DFT results

## Ba2Au5Ga, slab model of the (100) surface, about 10 Å thick (on the ordered crystal's own axes)
hybrid DFT (HSE06) results
remark: doubtful: this k-mesh is coarse for a metal
vacuum work function: 3.71 eV

## FeCo2 [P-3m1], (11-20) surface, 7.9 Å film
hybrid DFT (HSE06) results
vacuum work function: 4.81 eV

## CaMg3Zn [P21/m], (010) surface, 8.5 Å film
vdW-DF-cx results
vacuum work function: 2.68 eV

## (100) CaLa2Pt2 surface [P4/mbm], 7.9 Å film
MS-B86bl results
vacuum work function: 2.57 eV

## (001) TiPt4 surface [Imma], 14.0 Å film
DFT (PBEsol) results
vacuum work function: 4.99 eV

## (110) PtGe2 surface [Pnnm], 16.9 Å film
BEEF-vdW results
vacuum work function: 4.50 eV

## (110) Ru4FeGa5 surface [P4/mmm], 6.3 Å film
HSEsol results
remark: doubtful
vacuum work function: 4.86 eV

## Sr2Pt3Zn6, slab model of the (10-10) surface, about 13 Å thick (on the ordered crystal's own axes), with Au for the outermost Pt
DFT-LDA results
vacuum work function: 3.77 eV

## Co2CuAl4 [I4/mmm], (101) surface, 11.0 Å film
DFT (PBEsol) results
vacuum work function: 4.21 eV

## (001) VMoRu surface [P4/nmm], 9.2 Å film
DFT (r2SCAN) results
vacuum work function: 3.97 eV

## (100) CrRu3 surface [Imm2], 5.3 Å film
r2SCAN+rVV10 results
remark: doubtful: a missing or small moment may come from starting with too little spin, or none
vacuum work function: 4.60 eV

## Sr2Ti2As2OF2 [I4/mmm], (100) surface, 6.0 Å film
DFT (PBEsol) results
vacuum work function: 3.16 eV

## Y6Al2C, slab model of the (111) surface, about 11 Å thick (on the ordered crystal's own axes), with Sn for the outermost Al
DFT (PBEsol) results
vacuum work function: 3.53 eV

## InAu5Sb2 [P21/m], (100) surface, 9.7 Å film
HSE12s results
vacuum work function: 4.61 eV

## (100) Au3InSb2 surface [I4/mmm], 5.9 Å film
DFT (r2SCAN) results
vacuum work function: 4.56 eV

## V2IrC, slab model of the (11-20) surface, about 7 Å thick (on the ordered crystal's own axes)
optB88-vdW results
vacuum work function: 4.35 eV